The (001) surface of PtPS (space group P213) (11.6 Å film) was studied in sX-LDA, where its calculated E_gap equals 0.2 eV.
The (100) face of tetragonal Ir₈Mo (space group I4/mmm, no. 139) (film 4.1 angstroms in thickness) was studied in SG4, where its average DOS within approximately ±0.2 eV of the Fermi level equals 1.147 states/eV per atom.
Within HSE06 hybrid DFT, the V(Cu)[0] defect in trigonal Al₃Cu₂PtZr₃ (space group P31m, no. 157) (27 atoms per supercell) is found to have an average DOS within approximately ±0.4 eV of the Fermi level of 0.459 states/eV per atom.
A neutral Co-on-Si antisite in Co6BSi2 (space group P-62m) (27-atom cell, from the pure elements) was studied in r2SCAN+rVV10, where its defect formation enthalpy ΔHf equals 1.2 eV.
Within HSE06 hybrid DFT, the Nᵢ[0] defect in tetragonal PdPt₂V (space group P4/mmm, no. 123) (32 atoms per supercell) is found to have an average DOS within approximately ±0.4 eV of the Fermi level of 0.455 states/eV per atom, a spin polarisation in the vicinity of the Fermi level of 23.31 %, a total spin moment ms of the cell of 13.74 μ_B and a largest single-site spin moment (m_max) of 1.889 μ_B.
Mg5STeSe3 (space group Cm) was studied in r2SCAN meta-GGA (remark: doubtful), where its hole effective mass (harmonic mean over directions) equals 0.610 mₑ.
Cu substituting for Co in CoPt7 (space group Fm-3m) (1 in 4) was studied in PBEsol+DMFT, where its largest long-lived d-shell local moment in the paramagnetic state equals 1.880 μ_B and its maximum instantaneous local moment of a d shell equals 1.991 μ_B.
Within r2SCAN+SOC, hexagonal SnGa₂Au₂ (space group P6₃/mmc, no. 194) is found to have a volume of 20 Å^3/atom.
Within r2SCAN meta-GGA, the Pd(Hg) defect in stannite-type HgCu₂GeS₄ (substitution level 1/4) (remark: doubtful: the moment doesn't fit the electron count, so bands are partly filled on this k-mesh) is found to have a total spin moment ms of the cell of 1.187 μ_B and a largest single-site spin moment (m_max) of 0.428 μ_B.
tetragonal CdCaK₂Sb₂ (space group P4̄m2, no. 115) was studied in B3PW91, where its calculated max. energy gap near EF equals 1.889 eV and its calculated energy separation between the highest filled and lowest empty states equals 1.889 eV.
Within r2SCAN+SOC, the S(P) defect (9-fold site) in hexagonal Ni₁₂Ca₂P₇ (space group P6̄, no. 174) (substitution level 1/14) (remark: doubtful: the average over energy may be far from the value at the Fermi level itself, and can even change the other way) is found to have an average DOS within approximately ±0.4 eV of the Fermi level of 0.532 states/eV per atom.
The (101) surface of BaAlGeF (space group P4/nmm) (3.9 Å film) was studied in DFT (PBEsol), where its surface energy equals 0.7 J/m^2.
Within PBEsol+D3, the (100) face of tetragonal Al₄Ca (space group I4/mmm, no. 139) (film 6.4 angstroms in thickness) is found to have a calculated E_gap of 0.0 eV.
Within HSE12s, the (100) surface of TaRhNiCu (space group I-4m2) (7.6 Å film) is found to have a calculated E_gap of 0.0 eV.
monoclinic BiScS₃ (space group P2₁/m, no. 11) was studied in DD-r2SCANH, where its calculated max. energy gap near EF equals 2.238 eV and its calculated energy separation between the highest filled and lowest empty states equals 2.238 eV.
hexagonal SnCu₃ (space group P6₃/mmc, no. 194) was studied in r2SCAN meta-GGA, where its lattice parameter a equals 5.515 angstrom and its cell parameter along the c axis equals 4.267 angstrom.
Within HSE06 hybrid DFT, vanadium incorporated on the Al sublattice in gahnite (zinc aluminate) (substitution level 1/8) is found to have a calculated max. energy gap near EF of 3.194 eV, a calculated energy separation between the highest filled and lowest empty states of 3.194 eV, a total spin moment ms of the cell of 2 μ_B and a largest single-site spin moment (m_max) of 1.647 μ_B.
The V(Co)[0] defect (next to 8 Co, 2 Nb and 2 Ti) in orthorhombic Co₉NbTaTi (space group Amm2, no. 38) (24 atoms per supercell) was studied in r2SCAN meta-GGA, where its average DOS within approximately ±0.4 eV of the Fermi level equals 0.681 states/eV per atom, its spin polarisation in the vicinity of the Fermi level equals -76.91 %, its total spin moment ms of the cell equals 11.74 μ_B and its largest single-site spin moment (m_max) equals 1.382 μ_B.
Sn substituting for Hg (10-fold site) in Ba3Hg10In (space group C2/m) (1 in 20) was studied in HSE06 hybrid DFT, where its ΔE_sub equals 0.0 eV.
orthorhombic NiFe₅Hf₆ (space group Immm, no. 71) was studied in DFT (PBEsol), where its bulk elastic modulus equals 183 GPa.
The (100) face of orthorhombic ordered Mg₀.₄Cd₀.₂Zn₀.₄Se (space group Imm2, no. 44) (film 4.1 angstroms in thickness) was studied in DFT (PBEsol), where its IP equals 6.0 eV.
Al substituting for B in Mg2B (space group P-3m1) (1 in 18) was studied in r2SCAN meta-GGA, where its average DOS within approximately ±0.4 eV of the Fermi level equals 0.297 states/eV per atom.
Within r2SCAN+SOC, Ti5CuSb2 (space group I4/mcm) is found to have an average DOS within approximately ±0.4 eV of the Fermi level of 1.057 states/eV per atom.
Within MS1, the Bi(Ta) defect (site 1 of 3) in monoclinic NbTa₄Hf₃C₈ (space group P2/m, no. 10) (substitution level 1/8) (remark: doubtful: it includes the strain energy of another functional's geometry) is found to have a ΔE_sub of 7.6 eV.
tetragonal Sn₃Nb₄ (space group I4/mmm, no. 139) was studied in EV93, where its average DOS within approximately ±0.4 eV of the Fermi level equals 0.574 states/eV per atom.
Within rev-vdW-DF2, NiSe4S2F2 (space group Cm) is found to have a hole effective mass (harmonic mean over directions) of 0.857 mₑ and a mixing enthalpy with respect to P1̄ NiS₆F₂ and P1̄ NiSe₆F₂ of 10.43 meV per atom.
The (110) face of monoclinic ZnHf₂Si (space group P2₁/m, no. 11) (film 8.9 angstroms in thickness) was studied in r2SCAN meta-GGA, where its average DOS within approximately ±0.2 eV of the Fermi level equals 0.644 states/eV per atom.
The Zr(Ti) defect in tetragonal Ti₂Te (space group I4/mmm, no. 139) (substitution level 1/18) was studied in HSE06 hybrid DFT, where its ΔE_sub equals 0.1 eV.
Within r2SCAN meta-GGA, the Nb(V) defect in rhombohedral CoV₃Ta₂ (space group R3̄m, no. 166) (substitution level 1/12) is found to have an average DOS within approximately ±0.4 eV of the Fermi level of 1.031 states/eV per atom.
Experimentally, NiCl2 (R-3m) has a density of 3.54 g/cm³. hexagonal nickelous chloride (space group P6₃mc, no. 186) was studied in r2SCAN+rVV10, where its lattice parameter a equals 3.450 angstrom, its cell parameter along the c axis equals 11.44 angstrom, its density equals 3.651 g/cc, its average nearest-neighbor distance equals 2.389 angstrom and its average interlayer distance d equals 5.719 angstrom.
Pb substituting for Al in ScAgCuAl (space group F-43m) (1 in 8) was studied in r2SCAN meta-GGA, where its average DOS within approximately ±0.4 eV of the Fermi level equals 0.340 states/eV per atom.
Within r2SCAN meta-GGA, the Bi(Sn) defect (site 1 of 3) in orthorhombic Sn₄AgIr₃Ba₂ (space group C222, no. 21) (substitution level 1/12) is found to have an average DOS within approximately ±0.4 eV of the Fermi level of 0.636 states/eV per atom.